Sc3GeTe2 in R-3m / r2SCAN / bulk elastic modulus: 71 GPa
IrGe in Pnma / r2SCAN+rVV10 / bulk elastic modulus: 194 GPa